Computed values

According to r2SCAN, W2IrCu in I4/mmm has a lowest ω_opt(Γ) (< 0 if imaginary) of 93.49 cm-1.
At the MACE-MPA-0 (machine-learned potential) level, Ba4CaS5 in R-3m shows a lowest ω_opt(Γ) (< 0 if imaginary) of 44.24 cm-1.
At the r2SCAN level, Cd4 Se1 Te3 in P4/mmm, #123 shows a lowest ω_opt(Γ) (< 0 if imaginary) of -29.58 cm-1.
At the HSE06 level, Nb1 Ti1 Zn2 in P4/mmm, #123 (uniaxial strain ε = -1% along [100]) shows a lowest ω_opt(Γ) (< 0 if imaginary) of 163.3 cm-1.